rhombohedral LaAlO3 [No. 167], -1% biaxial strain in the (10-10) plane | DFT (r2SCAN) | elastic strain energy: 3.098 meV per atom | average in-plane stress (tensile positive): -4.439 GPa